TiGeO4 [I-4, no. 82] / HSE06 / formation energy: -2.42 eV per atom
Hf2Nb3WN6 [Amm2, no. 38] / SevenNet-0 (machine-learned potential) / formation energy: -1.09 eV per atom
Sr3Mg2Ag2Bi4 [P-3m1] / rSCAN / formation energy: -0.71 eV per atom
Y3Pd2Al7 [R-3m, no. 166] / PBEsol / formation energy: -0.72 eV per atom
Sr2In2Bi [Cmmm, no. 65] / MACE-MPA-0 (machine-learned potential) (remark: doubtful: it relaxed to a cell whose proportions differ from the given one's by over 8%) / formation energy: -0.54 eV per atom
Zr6TiV3Ag2 [I4mm, no. 107] / r²SCAN (remark: doubtful) / formation energy: -0.02 eV per atom
ordered Sn0.1875Ge0.75Si0.0625 [R3m, no. 160] / PBEsol / formation energy: 0.05 eV per atom
silver hexachlororhenate(IV) (Ag2ReCl6) [Fm-3m, no. 225] / r²SCAN / formation energy: -0.58 eV per atom
Au5In2Sn [I4/mmm] / r²SCAN / formation energy: -0.07 eV per atom
RhIn2 [Fddd] / PBEsol / formation energy: -0.37 eV per atom
Ta2W2Co [I4/mmm, no. 139] / HSE06 (remark: not the ground state) / formation energy: -0.18 eV per atom
NbPtAg3Pd [P1] / HSE06 (remark: doubtful: it includes the strain energy of another functional's geometry) / formation energy: -0.10 eV per atom
ordered Sn1.5Si1.5C2 [Imm2, no. 44] / PET-OMAD-S (machine-learned potential) / formation energy: 0.89 eV per atom
V4Nb2MoWSe16 [Amm2, no. 38] / r2SCAN+rVV10 / formation energy: -0.84 eV per atom
Ba2HfZrF12 [C222, no. 21] / r²SCAN / formation energy: -4.21 eV per atom
CdSn3O4 [I4mm, no. 107] / SevenNet-0 (machine-learned potential) (remark: doubtful: it includes the strain energy of another functional's geometry) / formation energy: -1.20 eV per atom
SnGe3Te4 [R-3m] / HSE06 (remark: doubtful: it includes the strain energy of another functional's geometry) / formation energy: -0.08 eV per atom
Ti8Co3Ag [P4/mmm, no. 123] / r²SCAN / formation energy: -0.23 eV per atom
Co2Cu [P-3m1] / r²SCAN (remark: doubtful: it includes the strain energy of another functional's geometry) / formation energy: 0.08 eV per atom
Y3SiN [Pm-3m] / PET-OMat-S (machine-learned potential) / formation energy: -0.97 eV per atom
SrCaMo2O8 [I-4, no. 82] / vdW-DF-C09 (remark: doubtful: it includes the strain energy of another functional's geometry) / formation energy: -2.81 eV per atom
VNiAs [Pnma, no. 62] / HSE06 (remark: doubtful: it includes the strain energy of another functional's geometry) / formation energy: -0.51 eV per atom
CoPdSi4 [P4/mmm] / PET-OMat-S (machine-learned potential) / formation energy: -0.35 eV per atom
FePd4Pt4 [C2/m, no. 12] / PET-OMat-S (machine-learned potential) / formation energy: -0.09 eV per atom
Ba3MoO6 [C2/m] / SCAN+rVV10 (remark: doubtful: it includes the strain energy of another functional's geometry) / formation energy: -2.90 eV per atom
Cd2SnS2Te [I4/mmm, no. 139] / PET-MAD-S 1.6 (machine-learned potential) / formation energy: -0.46 eV per atom
CsTiI3 [P63/mmc] / MS-PBEl (remark: doubtful: it includes the strain energy of another functional's geometry) / formation energy: -1.11 eV per atom
SnMo2S5Te [P3m1, no. 156] / MS2 (remark: doubtful: it includes the strain energy of another functional's geometry) / formation energy: -0.47 eV per atom
HfZr2Pt2NiAl3 [Imm2, no. 44] / SevenNet-l3i5 (machine-learned potential) / formation energy: -0.93 eV per atom
Ba6InAu [I4/mmm, no. 139] / PET-MAD-S 1.6 (machine-learned potential) / formation energy: -0.34 eV per atom
Ti4HfSiN2 [P-6m2, no. 187] / WC (remark: doubtful: it includes the strain energy of another functional's geometry) / formation energy: -1.17 eV per atom
LaKSeTe [R3m, no. 160] / PBEsol / formation energy: -1.61 eV per atom